Crystal & Symmetry & Case & Theory & Remark & Result & experimental value \\
\hline
monoclinic MgSrBaSi2O7 & P21 & lithium incorporated on the magnesium sublattice, growth conditions most conducive to defect formation & r²SCAN with HSE06 band edges & further charges may be stable & formation energy with Fermi level at valence band top (charge 0) 1.56 eV; formation energy with Fermi level at valence band top (charge -1) 3.45 eV & - \\
triclinic C4H6CdClN3O3S(10-1) slab & P-1 & terminated by O (out of OH), with H (out of HS), S (out of HS), CO2H, H (out of OH) and C beneath, from the bulk band edges & r²SCAN+rVV10 & - & ionization energy 7.89 eV & - \\
B1 CaO & - & calcium vacancy & r²SCAN with HSE06 band edges & - & zero phonon line (electron capture at charge -1) 3.88 eV; relaxation energy (electron capture at charge -1) 0.92 eV; mean phonon energy (electron capture at charge -1) 50 meV; lower bound on the Huang Rhys factor (electron capture at charge -1) 18.3; classical barrier to nonradiative capture (electron capture at charge -1) 2.39 eV; emission peak if radiative (electron capture at charge -1) 2.96 eV & - \\
CaSc2TiO6 & R3 & F on O's site, site 9b at 0.08 0.71 0.28 & r²SCAN with HSE06 band edges & further charges may be stable & emission width at 300 K (hole capture at charge 0) 0.70 eV & - \\
R-Nb2O5(001) slab & - & O-terminated, with Nb beneath, from the bulk band edges & r2SCAN & - & electron affinity 5.91 eV & Nb2O5 (phase not stated): electron affinity 4.25 eV \\
Al8Si & I4/mmm & (301) surface, ending in Al8Si over Al8Si & r2SCAN & - & surface energy 0.89 J/m2 & - \\
hexagonal CrBa3N3 & P63/m & neutral chromium vacancy, Cr-rich regime & r2SCAN & - & unrelaxed formation energy 8.03 eV & - \\
orthorhombic AlGaO3 & Pna21 & gallium on the aluminum site, 4a site, fractional coordinates 0.19, 0.16, 0.41, growth limit where the defect forms most readily & r²SCAN with HSE06 band edges & - & formation energy with Fermi level at valence band top (charge 0) 0.05 eV & - \\
CuBSe2 & Pna21 & Pm on Cu's site & r²SCAN with HSE06 band edges & - & emission width at 300 K (electron capture at charge +2) 0.35 eV & - \\
monoclinic HfO2 & P21/c & Nb on Hf's site next to a vacancy of O & HSE06 & shallow levels aren't counted & highest stable charge 3 e; lowest stable charge -3 e & - \\
tetragonal Rh5TiMg2B2(100) slab & P4/mbm & Rh-terminated, with Mg beneath & r2SCAN & - & surface energy 2.17 J/m2 & - \\
zinc-blende BN & - & migration of the ruthenium interstitial, doubly positive & RPA+ on HSE06's orbitals & this method missed its lab check & migration barrier (in all three dimensions) 3.71 eV & - \\
Ba4Zr3TiO12 & I4mm & Ba migration by the vacancy mechanism, charge: 2, path: the easiest that leads in all three directions & r²SCAN on a learned potential's paths & - & migration barrier in all three directions 4.00 eV & - \\
monoclinic C6H8CdCl2N2 & P21/m & neutral nitrogen vacancy, N-rich regime & r²SCAN+rVV10 & - & unrelaxed formation energy 7.21 eV; change of net moment 1 μB & - \\
Pb0.867Ag0.133Se & Fm-3m & disordered solid solution & r²SCAN+rVV10 & - & volume 27.7 Å³/atom & - \\
orthorhombic Sc7Si2Te2 & Imm2 & neutral tellurium vacancy, Wyckoff position 2b (0, 0.5, 0.76), in the Te-rich limit & r2SCAN & - & unrelaxed formation energy 4.16 eV; change of net moment 0.6 μB & - \\